First-principles data

Task: estimate the GFN1-xTB (tight binding) result for ordered W₀.₇₅Mo₀.₂₅Se₂ (#25) (+2.4% strain applied along the [010] axis).
Answer: electron effective mass m* 0.72 m0

Q: What does PBE give for ordered Sn₀.₂₅Ge₀.₂₅Si₀.₅O₂ (#1) (+0.5% equibiaxial strain in (001))?
A: The electron effective mass m* is 0.66 m0.

Q: What does PBE+U give for PbSrTi₂O₆ (#99) (remark: doubtful)?
A: The electron effective mass m* is 0.72 m0.

Task: estimate the PW91 result for Na₃Cl₂Br (#187).
Answer: electron effective mass m* 0.38 m0

Task: estimate the r2SCAN result for ordered Rb₀.₅K₀.₅CaF₃ (#225) (+3% strain along [001], no Poisson relaxation).
Answer: electron effective mass m* 0.54 m0

Q: What does PBEsol give for PbFe₂TiO₆ (#146) (using the BaFe₂TiO₆ cell parameters) (remark: doubtful)?
A: The electron effective mass m* is 5.44 m0.

Task: estimate the PBE result for ordered W₀.₂₅Mo₀.₇₅Se₀.₇₅Te₁.₂₅ (#156).
Answer: electron effective mass m* 0.69 m0

Task: estimate the r2SCAN result for ordered CsTlBr₁.₅Cl₁.₅ (#42) (+1.6% strain applied along the [010] axis).
Answer: electron effective mass m* 0.29 m0

Task: estimate the PBEsol result for LiHTaNbO₆ (#146) (remark: doubtful).
Answer: electron effective mass m* 1.59 m0

Experiment gives unstrained C (diamond, Fd-3m) an electron mass of 0.386 m_e (single crystal, conductivity, time-resolved cyclotron resonance).
Task: estimate the rSCAN result for lonsdaleite (C) (P63/mmc) (+2% biaxial strain in the (0001) plane).
Answer: electron effective mass m* 0.38 m0

Task: estimate the mBJ result for lithium niobite (LiNbO₂) (at 3 GPa).
Answer: electron effective mass m* 1.82 m0

Q: What does TASK give for InAlS3 (Cm) (-3% uniaxial strain along [010], other dimensions held)?
A: The electron effective mass m* is 0.40 m0.

Task: estimate the rev-vdW-DF2 result for WMoO6 (Pm) (+3.6% biaxial strain in the (001) plane, other dimensions held) (remark: doubtful).
Answer: electron effective mass m* 1.25 m0

Task: estimate the revPBE result for TaO₂Cl (#123) (remark: doubtful).
Answer: electron effective mass m* 0.43 m0

Task: estimate the PBE result for LaSc₂S₄I (#123).
Answer: electron effective mass m* 0.78 m0

Q: What does r2SCAN give for ordered Mg₀.₅Cd₀.₅SnO₃ (#8) (-3% strain along [100], no Poisson relaxation)?
A: The electron effective mass m* is 0.26 m0.

Q: What does PBEsol give for ordered Zr₀.₅Ti₀.₅O₂ (#115) (at 2.5 GPa) (remark: doubtful)?
A: The electron effective mass m* is 0.97 m0.

Task: estimate the PBE+D3(BJ) result for trigonal Se (#154).
Answer: electron effective mass m* 0.09 m0

Task: estimate the PBEsol result for CsPbClI₂ (#47).
Answer: electron effective mass m* 0.77 m0

Q: What does r2SCAN+D3(BJ) give for Hg2ClI (I4mm)?
A: The electron effective mass m* is 0.34 m0.

Q: What does LAK give for ordered Sc₀.₅Al₁.₅BN₃ (#156) (at 16 GPa)?
A: The electron effective mass m* is 1.71 m0.

Task: estimate the PBEsol result for SnSi₂Ge₃ (#20).
Answer: electron effective mass m* 0.27 m0

Measurements on GaN (zincblende, F-43m) at ambient pressure find an electron mass of 0.15 m_e (band edge).
Q: What does r2SCAN give for beta-GaN (at 3 GPa)?
A: The electron effective mass m* is 0.18 m0.

Task: estimate the PBE result for PbBPF₁₀ (#189).
Answer: electron effective mass m* 1.25 m0